DFT results

BaCu2O2 in I4_1/amd, Ti_Ba, 25% Ti doping
functional: DSH
calculated largest E_g near the Fermi energy: 1.261 eV
calculated HOMO-LUMO gap: 0.439 eV

MgCd2S3(100) slab in Cmc2_1, 12.2 Å thin film
functional: HSEsol+SOC
ionization potential: 6.97 eV